formula  theory  band offset VBM(film) − VBM(substrate) [eV]  band offset CBM(film) − CBM(substrate) [eV]  measured
cubic Ar(111)/cubic HfO2(111) heterointerface  r²SCAN+rVV10 with HSE06 band edges  -3.31  1.67  -
tetragonal AgLaOS(001)/cubic Ge(100) heterointerface  r²SCAN+rVV10 with HSE06 band edges  -1.25  0.476  -
orthorhombic PbZrO3(100)/cubic RuSi(110) heterointerface  r²SCAN+rVV10 with HSE06 band edges  -1.10  1.74  -
tetragonal HfO2(001)/monoclinic MgV2O6(001) heterointerface, lattice match 3  r²SCAN+rVV10 with HSE06 band edges  0.000367  2.32  -
orthorhombic PtF4(110)/rhombohedral Th3N4(0001) heterointerface  r²SCAN+rVV10 with HSE06 band edges  -2.16  -1.09  -
orthorhombic GeSe(001)/cubic ZnS(110) heterointerface  r²SCAN+rVV10 with HSE06 band edges  1.24  -0.833  -
cubic AlP(100)/orthorhombic CuSbS2(001) heterointerface  r²SCAN+rVV10 with HSE06 band edges  -0.232  0.393  -
tetragonal SnO(001)/tetragonal CuAlSe2(110) heterointerface  r²SCAN+rVV10 with HSE06 band edges  0.630  -1.44  -
hexagonal K3As(10-10)/cubic InP(110) heterointerface  r²SCAN+rVV10 with HSE06 band edges  0.776  0.123  -
rhombohedral B6As(10-11)/cubic YNiBi(110) heterointerface  r²SCAN+rVV10 with HSE06 band edges  -2.45  0.725  -
cubic AlSb(110)/tetragonal CuGaSe2(110) heterointerface, lattice match 2  r²SCAN+rVV10 with HSE06 band edges  0.0432  0.234  -
hexagonal GaS(0001)/hexagonal MoTe2(0001) heterointerface  r²SCAN+rVV10 with HSE06 band edges  -0.976  0.0927  -
cubic Ca3SnO(100)/cubic LuN(100) heterointerface  r²SCAN+rVV10 with HSE06 band edges  1.92  1.10  -
cubic GaP(110)/rhombohedral BaTiO3(11-20) heterointerface  r²SCAN+rVV10 with HSE06 band edges  3.34  1.88  -
Fm-3m BaF2(110) on F-43m ScNiBi(110)  r²SCAN+rVV10 with HSE06 band edges  -5.79  2.84  -
F-43m GaAs(100) on Fm-3m SrO(100)  r²SCAN+rVV10 with HSE06 band edges  2.98  -0.488  -
monoclinic La2Si2O7(011)/cubic MgSe(100) heterointerface  r²SCAN+rVV10 with HSE06 band edges  -3.26  1.16  -
cubic MgO(100)/cubic ScNiSb(110) heterointerface  r²SCAN+rVV10 with HSE06 band edges  -4.11  2.23  -
P-31m InSiTe3(0001) on P63/mmc MoTe2(0001)  r²SCAN+rVV10 with HSE06 band edges  -0.295  -0.630  -
hexagonal ZnO(0001)A/orthorhombic SrZnO2(001) heterointerface  r²SCAN+rVV10 with HSE06 band edges  -0.515  -1.85  -
cubic SnTe(100)/cubic Si(111) heterointerface, lattice match 2  r²SCAN+rVV10 with HSE06 band edges  0.546  -0.315  the interface of Si with SnTe: valence band offset = 0.1 eV (SnTe's edge is the higher, film, 80 to 180 K, p-Si substrate, thin Te layer at interface, I-V activation energy)
monoclinic MnPS3(001)/4H SiC(10-10) heterointerface, lattice match 3  r²SCAN+rVV10 with HSE06 band edges  -0.480  -0.634  -
orthorhombic Sb2Se3(100)/orthorhombic LaInO3(100) heterointerface  r²SCAN+rVV10 with HSE06 band edges  1.70  -1.31  -
trigonal AlAsO4(0001)/hexagonal WSe2(0001) heterointerface  r²SCAN+rVV10 with HSE06 band edges  -3.75  1.07  -